Calculated properties

crystal  symmetry  theory  remark  stiffness matrix element C33 [GPa]  stiffness matrix element C44 [GPa]  stiffness matrix element C66 [GPa]  lab value
erbium  #194  r²SCAN0  perhaps far from converged in the k-mesh  115  37.4  34.9  C33 = 84.7 GPa (single crystal), C44 = 27.4 GPa (hexagonal, single crystal, 298 K)